Simulation summary

1. rhombohedral Sb(0001) surface, slab thickness = 7.3 Å: GGA-PBE density of states within about 0.2 eV of the Fermi energy 0.088 states/eV per atom
2. MoP (P-6m2), (11-20) surface, 8.0 Å film: GGA-PBEsol density of states within about 0.2 eV of the Fermi energy 0.884 states/eV per atom
3. Fe<sub>2</sub>S<sub>3</sub> (R-3c, rhombohedral): LDA (remark: doubtful) density of states within about 0.2 eV of the Fermi energy 0.399 states/eV per atom
4. PdRuSi<sub>4</sub> (R-3m, rhombohedral): revPBE density of states within about 0.2 eV of the Fermi energy 0.362 states/eV per atom
5. Mo<sub>5</sub>Ta(0 1 0) surface (Cmmm, orthorhombic), slab thickness = 13.5 Å: PW91 (remark: doubtful) density of states within about 0.2 eV of the Fermi energy 0.736 states/eV per atom
6. Al<sub>2</sub>Ni (Immm, orthorhombic): LDA density of states within about 0.2 eV of the Fermi energy 0.263 states/eV per atom, Fermi-surface average of v<sub>F</sub> 7.870 10⁵ m/s
7. Ba-122 (Fe<sub>2</sub>BaAs<sub>2</sub>), (1 0 1)-oriented surface, slab thickness = 11.2 Å: GGA-PBEsol (remark: doubtful: a missing or small moment may come from starting with too little spin, or none) density of states within about 0.2 eV of the Fermi energy 1.168 states/eV per atom
8. rock-salt VC (Fm-3m), (001) surface, 16.5 Å film: GGA-PBEsol density of states within about 0.2 eV of the Fermi energy 0.558 states/eV per atom
9. rutile CrO<sub>2</sub> (P4<sub>2</sub>/mnm, tetragonal): WC density of states within about 0.2 eV of the Fermi energy 0.222 states/eV per atom, near-E<sub>F</sub> spin polarization 100 %, maximum local spin moment 2.045 Bohr magnetons
10. hcp Cu (P63/mmc), (0001) surface, 8.2 Å film: GGA-PBEsol density of states within about 0.2 eV of the Fermi energy 0.363 states/eV per atom
11. Si<sub>2</sub>CGe(11-20) surface (P3m1, trigonal), slab thickness = 8.5 Å: GGA-PBE (remark: doubtful) density of states within about 0.2 eV of the Fermi energy 0.175 states/eV per atom
12. WGeSi, slab model of the (100) surface, ~8 Å thick, outermost Ge replaced by Sn: LDA density of states within about 0.2 eV of the Fermi energy 0.554 states/eV per atom